Computed values

Formula & Symmetry & Case & Theory & Remark & Result & measured \\
\hline
CoNiB2 & Pmn21 & -1% uniaxial strain along [100] & PBE & - & atomic volume 7.9 Å3/atom & - \\
body-centered tetragonal indium & - & - & PBE & - & elastic modulus C$_{44}$ 9.13 GPa & C44 = 6.46 GPa (single crystal) \\
Si$_{3}$N$_{2}$P$_{2}$ & #6 & - & PBE & - & atomic volume 13.7 Å3/atom & - \\
ScTaInC & #186 & +1.6% biaxial strain in the (0001) plane & PBEsol & - & atomic volume 16.7 Å3/atom & - \\
L1₁-ordered PtCu & - & - & LDA & - & formation energy from the elements -0.15 eV/atom & - \\
BaCO$_{3}$ (barium carbonate) & #155 & - & MACE-MPA-0 (machine-learned potential) & - & energy relative to the P63/mmc phase -49.99 meV per atom & - \\
CdZnSeTe & #160 & - & PBEsol & - & atomic volume 28.1 Å3/atom & - \\
Ti$_{2}$SiGe & #51 & +2% biaxial strain in the (010) plane & PBEsol & doubtful & strain energy 3.740 meV per atom & - \\
IrCu3Al8 & C222 & +3% biaxial strain in the (010) plane, other dimensions held & r²SCAN & - & calculated electronic band gap 0.00 eV & - \\
CSi$_{3}$ & #156 & - & PBE & - & mass density 2.690 g cm⁻³; nearest-neighbor distance averaged over all atoms 2.034 Å; unit-cell edge length a 3.409 Å; cell length c 5.904 Å; mean distance between the carbon site and the 4 closest atoms 2.013 Å & - \\
LiFe2ZnAs2 & P4mm & - & PBE & - & atomic volume 14.4 Å3/atom & - \\
Ca$_{2}$V$_{2}$Ta$_{2}$O$_{9}$ & #165 & - & PBE+U & - & total magnetic moment per atom 0.00 Bohr magnetons per atom & - \\
Zn$_{3}$InGaO$_{6}$ & #160 & +1.2% uniaxial strain along [1-100] & PET-OMat-S+D3(BJ) (machine-learned potential) & - & atomic volume 12.1 Å3/atom & - \\
B$_{2}$PN & - & 2D sheet, +1.5% biaxial strain in its plane & WC & - & strain energy 11.60 meV per atom; mean in-plane 2D stress (positive = tensile) 3.411 N/m & - \\
VTiC2 & P4/mmm & - & PBEsol & - & average DOS within approximately ±0.2 eV of the Fermi level 0.410 states/eV per atom; average electron speed at the Fermi level 4.447 10⁵ m/s; Voigt–Reuss–Hill shear modulus 213.8 GPa; Young's modulus (Voigt–Reuss–Hill average) 515.6 GPa; elastic modulus C$_{11}$ 565.9 GPa; elastic modulus C$_{12}$ 181.0 GPa & - \\
SnSi7C8 & P3m1 & -1.2% biaxial strain in the (0001) plane & r2SCAN+SOC & - & directional harmonic mean hole mass ⟨1/m$_{h}$*⟩⁻¹ 0.716 m_e & - \\